DFT results

Rb<sub>2</sub>Ag<sub>4</sub>S<sub>3</sub> (space group C2/m), Se incorporated on the S sublattice (Se<sub>S</sub>) (site 2 of 3), site fraction 1/12 by r²SCAN => substitution energy E<sub>sub</sub> 0.0 eV
orthorhombic silicon disulfide, W incorporated on the Si sublattice (W<sub>Si</sub>), site fraction 1/16 by HSE06 (remark: doubtful: it includes the strain energy of another functional's geometry) => substitution energy E<sub>sub</sub> 2.8 eV
Y<sub>2</sub>ScIn<sub>3</sub>Se<sub>6</sub> (space group C2/m), Cd incorporated on the In sublattice (Cd<sub>In</sub>) (site 2 of 2), site fraction 1/12 by HSE06 (remark: doubtful: it includes the strain energy of another functional's geometry) => substitution energy E<sub>sub</sub> 0.8 eV
Ba<sub>3</sub>Au<sub>2</sub>Zn<sub>2</sub>P<sub>4</sub> (space group P-3m1), Cu incorporated on the Zn sublattice (Cu<sub>Zn</sub>), site fraction 1/8 by LDA (remark: doubtful: it includes the strain energy of another functional's geometry) => substitution energy E<sub>sub</sub> 0.4 eV